Computed values

Rb4UO5 (I4) was studied in DFT-r2SCAN, where its volumetric mass density equals 5.24 g cm⁻³, its formation energy with respect to competing phases equals 37 meV per atom and its atomization energy per atom equals 4.64 eV atom⁻¹.